(1 0 $\bar{1}$)-oriented Cu$_2$(PO$_4$)F surface (C2/c, monoclinic), O termination above CuO
functional: DFT (r2SCAN)
displacement of surface oxygen atoms away from the middle of the slab: -0.03 Å

CaSeO4 (I41/a), (101) surface, ending in Ca over O
functional: DFT (r2SCAN)
displacement of surface calcium atoms away from the middle of the slab: -0.30 Å

barium strontium titanium oxide (Ba$_2$SrTi$_3$O$_9$) (Cmm2, orthorhombic), (1 1 0) slab, half a layer of SrO termination above TiO$_2$
functional: DFT (r2SCAN)
displacement of surface strontium atoms away from the middle of the slab: -0.26 Å
displacement of surface oxygen atoms away from the middle of the slab: 0.03 Å

Ca2Cu3O5 (Cmmm), (100) surface, ending in Ca2Cu3O5 over Ca2Cu3O5
functional: DFT (r2SCAN)
displacement of surface copper atoms away from the middle of the slab: -0.03 Å
displacement of surface oxygen atoms away from the middle of the slab: -0.03 Å
displacement of surface calcium atoms away from the middle of the slab: -0.15 Å